formula	space group	system	method	remark	result
TiCuSn4	P4/mcc	-	MACE-MPA-0 (machine-learned potential)	without LO-TO splitting	ω_max(Γ) 254 cm⁻¹
HgZn2S2Se (11-20)	P3m1	4.0-Å-thick slab	LDA	-	valence band maximum below the vacuum level 6.2 eV
Ba5Pt2In	Fmmm	Cd substituting for In, 1 in 4	rMS-RPBEl	-	substitution energy E_sub 0.4 eV
Cu3AsS4	Pmn21	Pd substituting for As, 1 in 4	PBEsol	-	mean density of states in a window of roughly ±0.4 eV centred on EF 0.362 states/eV per atom
SrNiCuSi (11-20)	R3m	8.1-Å-thick slab	HSE06	-	computed energy band gap 0.0 eV
VMnCoSi (110)	F-43m	4.0-Å-thick slab	LDA+SOC	-	net magnetization 0.0 μ_B/atom
WSi2C3	Imm2	(100) surface, 4.6 Å film	EV93	-	mean density of states in a window of roughly ±0.2 eV centred on EF 0.201 states/eV per atom
SnMoTe4	P-6m2	neutral Te on the Sn site (TeSn), 24-atom simulation cell	r2SCAN	-	mean density of states in a window of roughly ±0.4 eV centred on EF 0.349 states/eV per atom